Calculated properties

Q: What does rev-vdW-DF2 on r2SCAN+rVV10 geometries give for one Br atom on free-standing monolayer h-BN, four-atom hole around one B (that B and its three neighbours removed) (remark: barely checked against measurements)?
A: The energy required to remove the atom from its most stable site to the free-atom state is 1.57 eV, the deepest-site energy referenced to half the gas-phase Br2 energy, negative if favorable is -0.34 eV and the relative stability vs an adatom on the pristine sheet at the deepest site (negative = more stable) is -0.99 eV.

Q: What does PBEsol on rescaled r2SCAN geometries give for the substitutional Ni-S pair (both on Cu sites) in cubic Cu [Fm-3m] (supercell of 108 sites, pair distance 3.66 Å, ideal sites 3.57 Å apart, 4 shared host neighbours) (remark: the same calculation in r2SCAN missed its lab check on indium's pairs in Cu and Ag)?
A: The binding energy E_b (positive values indicate an attractive interaction) is -0.023 eV.

Q: What does PBEsol on rescaled r2SCAN geometries give for Cu on one Ru site paired with F displaced from the center of a second, vacant Ru site in hexagonal Ru [P6_3/mmc] (cell with 96 lattice sites, actual separation 2.23 Å, nominal site separation 2.65 Å, 2 bridging host atoms, F 2-fold coordinated to Ru) (remark: the same calculation in r2SCAN missed its lab check on indium's pairs in Cu and Ag; may include binding to the vacancy beside F)?
A: The binding energy E_b (positive values indicate an attractive interaction) is 0.501 eV.

Q: What does rev-vdW-DF2 on r2SCAN+rVV10 geometries give for one Pb atom on free-standing monolayer 1H-WSe2 with a vacancy of one W and three of its Se neighbours (cut from the upper face) (remark: the same calculation in r2SCAN+rVV10 missed its lab check)?
A: The −ΔE_ads at the most stable site, relative to the free atom is 3.14 eV, the transition-state energy for penetration relative to the free atom is -1.88 eV, the lowest-energy-site energy with respect to an adatom on the pristine monolayer is -2.20 eV and the energy difference between the penetration transition state and an adatom on the pristine sheet, positive if the transition state is higher is -0.94 eV.

Q: What does RPBE on r2SCAN+rVV10 geometries give for one Ta atom on free-standing single-layer trigonal-prismatic (1H) MoS2 with one top-face S vacancy, at 4% biaxial tensile strain (remark: the same calculation in r2SCAN+rVV10 missed its lab check)?
A: The −ΔE_ads at the most stable site, relative to the free atom is 5.70 eV, the transition-state energy for penetration relative to the free atom is -3.31 eV, the lowest-energy-site energy with respect to an adatom on the pristine monolayer is -2.88 eV and the energy difference between the penetration transition state and an adatom on the pristine sheet, positive if the transition state is higher is -0.49 eV.

Task: estimate the PBEsol on rescaled r2SCAN geometries result for the Ru-H pair (Ru on Al's site and interstitial H) in Al [Fm-3m] (108-site supercell, 3.33 Å apart, sharing 2 host neighbours, H beside 4 Al) (remark: not checked against measurements).
Answer: binding energy E_b (positive values indicate an attractive interaction) 0.069 eV

Q: What does r2SCAN+rVV10 give for one In atom on free-standing pristine monolayer 1H-MoS2, at 6% biaxial tension (remark: this method missed its lab check)?
A: The −ΔE_ads at the most stable site, relative to the free atom is 2.31 eV, the transition-state energy for penetration relative to the free atom is 1.25 eV, the lowest-energy-site energy with respect to bulk indium is 0.33 eV and the energy at the through-sheet saddle point with respect to bulk indium is 3.89 eV.

Q: What does PBEsol on rescaled r2SCAN geometries give for the pair formed by an off-center O_Ni substitutional defect and an interstitial H atom in orthorhombic NiSi [Pnma] (MnP-type, 96 sites, 2.53 Å separation, no host atom shared as a neighbour, H surrounded by 1 Si and 2 Ni, O by 3 Si) (remark: not checked against measurements; may include binding to the vacancy beside O)?
A: The binding energy E_b (positive values indicate an attractive interaction) is 0.398 eV.